First-principles data

formula, system, theory, remark, energy of the transition state relative to the gas-phase reactant [eV]
N₂H₄* → NH₂NH* + H* on Ru(0001) precovered with 5.9 O/nm², lateral cell area: 1.02 nm², r²SCAN+rVV10//rev-vdW-DF2, the same calculation in rev-vdW-DF2 missed its lab check on clean surfaces' barriers; any barrier to entering the layer is left out, -0.85
MoOCl₄* → MoCl₄* + O* on Mo(321) precovered with 5.4 Si/nm², lateral cell area: 1.11 nm², RPBE//rev-vdW-DF2, "the barrier may be too high, as the path starts above the reactants' lowest state; further bonds break past the saddle", -1.62